rutile GeO2 (space group P42/mnm), In substituting for Ge, 1 in 8
functional: GGA-PBEsol
lattice constant a: 4.503 Å
lattice constant c: 2.935 Å
mean distance from the doped site to its 6 nearest neighbours: 2.082 Å
change in volume per atom: 5.261 %

TaNbO5 (space group P2/m, no. 10), N incorporated on the O sublattice (N_O) (site 6 of 6), dopant: N, 5%
functional: LDA
lattice constant a: 5.739 Å
lattice constant b: 3.551 Å
lattice constant c: 11.65 Å
mean distance from the doped site to its 2 nearest neighbours: 1.947 Å
change in volume per atom: 3.222 %

RuZnB4 (space group Pmm2, no. 25)
functional: GGA-PBE
lattice constant a: 2.847 Å
lattice constant b: 4.772 Å
lattice constant c: 4.071 Å

ordered W0.5Mo0.5Si2 (space group P2, no. 3), Ta incorporated on the W sublattice (Ta_W) (site 2 of 2), site fraction 1/6
functional: GGA-PBEsol
lattice constant a: 4.599 Å
lattice constant b: 6.563 Å
lattice constant c: 7.967 Å
mean distance from the doped site to its 10 nearest neighbours: 2.631 Å
change in volume per atom: 0.573 %

Hf3Ti2MoN6 (space group Pm, no. 6), Cl incorporated on the N sublattice (Cl_N) (next to 1 Hf, 2 Mo and 3 Ti), dopant: Cl, 16.7%
functional: r²SCAN
lattice constant a: 5.562 Å
lattice constant b: 3.159 Å
lattice constant c: 8.081 Å
mean distance from the doped site to its 6 nearest neighbours: 2.581 Å
change in volume per atom: 10.80 %

ordered ZnTe0.25Se0.75 (space group P-43m, no. 215), S incorporated on the Te sublattice (S_Te), site fraction 1/4
functional: r²SCAN
lattice constant a: 5.732 Å
mean distance from the doped site to its 4 nearest neighbours: 2.353 Å
change in volume per atom: -2.461 %

tantalum(V) oxide (space group Cmmm, no. 65), Nb incorporated on the Ta sublattice (Nb_Ta), site fraction 1/8
functional: LDA
lattice constant a: 3.819 Å
lattice constant b: 12.95 Å
lattice constant c: 3.846 Å
mean distance from the doped site to its 6 nearest neighbours: 1.981 Å
change in volume per atom: -0.086 %

ordered Sb2Se1.5Te1.5 (space group P-1, no. 2)
functional: PBE+D3(BJ)
lattice constant a: 4.138 Å
lattice constant b: 7.129 Å
lattice constant c: 10.22 Å

ordered Hf0.5Zr0.5O2 (space group Pmmn, no. 59)
functional: GGA-PBEsol
lattice constant a: 3.576 Å
lattice constant b: 3.576 Å
lattice constant c: 10.34 Å
density: 8.381 g/cm³
mean distance to the nearest neighbour: 2.067 Å
shortest distance between two atoms: 2.064 Å

Co3NiSi8 (space group Pm-3m, no. 221), In incorporated on the Si sublattice (In_Si), site fraction 1/16
functional: GGA-PBE
lattice constant a: 5.432 Å
mean distance from the doped site to its 4 nearest neighbours: 2.470 Å
change in volume per atom: 3.589 %

Hf4N3 (space group R3m, no. 160), B incorporated on the N sublattice (B_N) (site 1 of 3), dopant: B, 8.33%
functional: GGA-PBEsol
lattice constant a: 3.182 Å
lattice constant c: 31.48 Å
mean distance from the doped site to its 6 nearest neighbours: 2.279 Å
change in volume per atom: 1.299 %

In3GaAl2N6 (space group Cm, no. 8)
functional: r²SCAN
lattice constant a: 17.48 Å
lattice constant b: 3.312 Å
lattice constant c: 5.387 Å
density: 5.881 g/cm³
mean distance to the nearest neighbour: 1.959 Å
β of the conventional cell: 90.14 °